| Crystal | Symmetry | Method | Result | expt. |
|---|---|---|---|---|
| titanium trisulphide | P21/m, monoclinic | r2SCAN+D3 | crystal density 3.25 g/cm³; energy relative to competing phases -26 meV atom⁻¹ | density 3.25 g/cm³ (x-ray) |
| pyrochlore-type Pm2Zr2O7 | - | r2SCAN | crystal density 6.42 g/cm³; energy relative to competing phases -13 meV atom⁻¹ | - |
| Cs2Zr27Bi18N18 | C2/m, monoclinic | r2SCAN | crystal density 7.63 g/cm³; energy relative to competing phases 67 meV atom⁻¹; cohesive energy 5.53 eV per atom; Fermi-level density of states 0.35 per eV per atom | - |
| Mg2Sc2Zr6C3N7 | P-3m1, trigonal | r2SCAN | crystal density 5.44 g/cm³; energy relative to competing phases 52 meV atom⁻¹; cohesive energy 6.65 eV per atom; Fermi-level density of states 0.07 per eV per atom | - |
| Y12PdBi6Se5 | C2/m, monoclinic | r2SCAN | crystal density 7.04 g/cm³; energy relative to competing phases 50 meV atom⁻¹; cohesive energy 4.77 eV per atom; Fermi-level density of states 0.39 per eV per atom | - |
| raspite (PbWO4) | P21/c | r2SCAN | crystal density 8.31 g/cm³; energy relative to competing phases -62 meV atom⁻¹; cohesive energy 5.77 eV per atom | density 8.46 g/cm³ (monoclinic) |
| bismuth trisulfide | R-3m, rhombohedral | r2SCAN+D4 | crystal density 6.47 g/cm³ | Bi2S3 (bismuthinite, Pnma): density 6.78 g/cm³ |
| Hf8Cd2Al2N5 | P3m1, trigonal | PBEsol | crystal density 11.59 g/cm³; energy relative to competing phases 11 meV atom⁻¹; Fermi-level density of states 0.34 per eV per atom | - |
| ErCuOS | R-3m, rhombohedral | r2SCAN | crystal density 7.74 g/cm³; energy relative to competing phases 24 meV atom⁻¹ | - |
| Ba2PbMoO6 | Cmc21, orthorhombic | r2SCAN | crystal density 5.27 g/cm³; energy relative to competing phases 77 meV atom⁻¹; cohesive energy 5.39 eV per atom | - |
| SmPdSn | P-62m, hexagonal | r2SCAN | crystal density 9.26 g/cm³; Fermi-level density of states 0.32 per eV per atom | - |
| NaTaSi2P4 | R3m | r2SCAN | crystal density 4.26 g/cm³; cohesive energy 4.43 eV per atom; Fermi-level density of states 0.196 per eV per atom | - |
| Mg2ZnO3 | Fddd, orthorhombic | r2SCAN+rVV10 | crystal density 4.79 g/cm³; energy relative to competing phases 24 meV atom⁻¹; cohesive energy 4.86 eV per atom | - |
| ordered In0.5Al0.5Br3 | R3, rhombohedral | r2SCAN+rVV10 | crystal density 4.47 g/cm³; energy relative to competing phases 6 meV atom⁻¹; cohesive energy 3.03 eV per atom | - |
| Ta8C5 | P63mc, hexagonal | r2SCAN | crystal density 14.74 g/cm³; energy relative to competing phases 77 meV atom⁻¹; cohesive energy 8.45 eV per atom; Fermi-level density of states 0.26 per eV per atom | - |
| SrMgB2O5 | P21, monoclinic | r2SCAN | crystal density 3.66 g/cm³; energy relative to competing phases 49 meV atom⁻¹; cohesive energy 6.22 eV per atom | SrMgB2O5 (P21/c): density 3.499 g/cm³ (calculated from X-ray cell, X-ray diffraction) |